First-principles data

compound	symmetry	method	remark	energy relative to the composition-weighted average of CaSiO3 and CaGeO3 in their Pm-3m forms [meV atom⁻¹]
ordered CaSi0.5Ge0.5O3	Fm-3m	DFT-r2SCAN	doubtful: the cell and its end members may not have kept one structure	1.172